Simulation summary

At the DFT (PBE) level, Pt$_{4}$GeSi (space group P-6m2) shows a formation energy of -0.32 eV per atom.
At the rev-vdW-DF2 level, W$_{2}$SSe$_{3}$ (space group P2$_{1}$/m) shows a formation energy of -0.65 eV per atom.
At the DFT (r2SCAN) level, Cr$_{3}$Te (space group Fm-3m) (remark: doubtful: it includes the strain energy of another functional's geometry) shows a formation energy of 0.68 eV per atom.
At the PET-OMat-S (machine-learned potential) level, L12 Fe$_{3}$Ni shows a formation energy of 0.05 eV per atom.
At the PET-MAD-S 1.6 (machine-learned potential) level, Nb$_{4}$AsP$_{3}$ (space group Cc) (Cc site ordering, fraction of unlike pairs = 50%) shows a formation energy of -1.02 eV per atom.
According to AM05, Li$_{6}$LaYBi$_{4}$ (space group P2/m) (remark: doubtful: it includes the strain energy of another functional's geometry) has a formation energy of -0.71 eV per atom.
At the WC level, GeSi$_{7}$ (space group Pm) (remark: doubtful: it includes the strain energy of another functional's geometry) shows a formation energy of 0.02 eV per atom.
According to DFT (r2SCAN), CaMnO$_{2}$ (space group I4$_{1}$/amd) (remark: doubtful: it includes the strain energy of another functional's geometry) has a formation energy of -2.53 eV per atom.
According to DFT (PBEsol), CdZn$_{3}$Se$_{2}$Te$_{2}$ (space group Pm) has a formation energy of -0.49 eV per atom.
At the r2SCAN+D4 level, Li$_{5}$Cl$_{4}$Br (space group R-3m) (remark: doubtful: it includes the strain energy of another functional's geometry) shows a formation energy of -2.07 eV per atom.
At the PBE+U level, Cr$_{4}$V$_{2}$O$_{13}$ (space group Fmmm) shows a formation energy of -1.98 eV per atom.
At the MACE-MPA-0 (machine-learned potential) level, SiGe (space group P-3m1) shows a formation energy of 0.00 eV per atom.
At the PBE+U level, CoCr2As2O10 (space group P21/c) shows a formation energy of -1.75 eV per atom.
According to DFT (r2SCAN), PtNi$_{2}$Cu (space group P-6m2) (remark: doubtful: it includes the strain energy of another functional's geometry) has a formation energy of 0.05 eV per atom.
At the DFT (PBEsol) level, In$_{3}$P$_{2}$Sb (space group I-4m2) shows a formation energy of -0.12 eV per atom.
At the MS2 level, TiHfCN (space group I-4m2) (remark: doubtful: it includes the strain energy of another functional's geometry) shows a formation energy of -1.40 eV per atom.
According to DFT (PBEsol), GaAsP$_{2}$Se$_{6}$ (space group P2$_{1}$) has a formation energy of -0.07 eV per atom.
At the DFT (PBEsol) level, IrCuAl (space group F-43m) shows a formation energy of 0.05 eV per atom.
At the PBE+D3 level, GaAl$_{3}$P$_{2}$As$_{2}$ (space group R3m) shows a formation energy of -0.53 eV per atom.
In experiments on Ta2Al (P42/mnm), the formation enthalpy is -34.2 kJ/mol (298 K, Knudsen effusion mass spectrometry). At the r2SCAN+SOC level, σ-Ta2Al (space group P42/mnm) shows a formation energy of -0.30 eV per atom.
According to PET-OMat-S (machine-learned potential), potassium dithioferrate (space group C2/c) has a formation energy of -0.78 eV per atom.
In the lab, K3Bi (P63/mmc) shows a formation enthalpy of -226.4 kJ/mol, or -0.5866 eV/atom. At the PET-MAD-S 1.6 (machine-learned potential) level, hexagonal K3Bi (space group P63/mmc) shows a formation energy of -0.44 eV per atom.
According to DFT (PBE), Ti3W3Al2C4 (space group P3m1) has a formation energy of -0.53 eV per atom.
According to DFT (PBE), monoclinic Ba$_{2}$BiTaO$_{6}$ has a formation energy of -2.51 eV per atom.
At the PW91 level, Pb$_{4}$C$_{3}$Ge (space group P-43m) (remark: doubtful: it includes the strain energy of another functional's geometry) shows a formation energy of 1.26 eV per atom.
According to SevenNet-l3i5+D3(BJ) (machine-learned potential), Sc$_{4}$InN$_{5}$ (space group I4/mmm) has a formation energy of -1.65 eV per atom.
At the AM05 level, RuPtGeSi (space group Pmn2$_{1}$) (remark: doubtful: it includes the strain energy of another functional's geometry) shows a formation energy of -0.58 eV per atom.
At the DFT (PBE) level, Ca$_{4}$Co$_{5}$AsP$_{4}$ (space group Cmcm) shows a formation energy of -0.70 eV per atom.
At the DFT (PBEsol) level, SnC3O8 (space group C2) shows a formation energy of -1.10 eV per atom.
According to DFT (PBE), Al$_{8}$P$_{5}$As$_{3}$ (space group Pm) has a formation energy of -0.57 eV per atom.
At the vdW-DF-cx level, LuPtSn$_{2}$ (space group P4/mmm) (remark: doubtful: it includes the strain energy of another functional's geometry) shows a formation energy of -0.60 eV per atom.
At the SCAN level, NbSiC2 (space group Ima2) (remark: doubtful: it includes the strain energy of another functional's geometry) shows a formation energy of 0.11 eV per atom.